Computed values

HSE06 hybrid DFT predicts that lepidocrocite (ferric oxyhydroxide) (Cmc2_1, #36) has a computed band-gap energy of 3.39 eV.
HSE06 hybrid DFT gives AuTeCl (P2_1/m, #11) a computed band-gap energy of 1.67 eV.
r²SCANh predicts that NaInF4 (I4_1/amd, #141) has a computed band-gap energy of 5.67 eV.
r²SCAN+U predicts that NaCoF3 (Cmcm, #63) has a computed band-gap energy of 3.83 eV.
HSE06 hybrid DFT gives wulfenite (lead(II) molybdate) (I4_1/a, #88) a computed band-gap energy of 3.61 eV.
r²SCAN+rVV10 gives Li2C8(CO3) (P-6, #174) a computed band-gap energy of 0.00 eV.
HSE06 hybrid DFT predicts that Mg3B2N4 (P2/c, #13) has a computed band-gap energy of 3.90 eV.
r2SCAN meta-GGA predicts that Th3Ir2AuGa3 (P-62m, #189) has a computed band-gap energy of 0.00 eV.
r2SCAN meta-GGA predicts that Li2TcCl6 (P-31c, #163) has a computed band-gap energy of 1.93 eV.
r2SCAN meta-GGA predicts that Tl2FeS5 (C2, #5) has a computed band-gap energy of 0.37 eV.
G0W0 with spin-orbit coupling gives TlAgHgTe2 (Pnma, #62) a computed band-gap energy of 0.71 eV.
HSE06 hybrid DFT predicts that MnSn(BO3)2 (R-3) has a computed band-gap energy of 4.07 eV.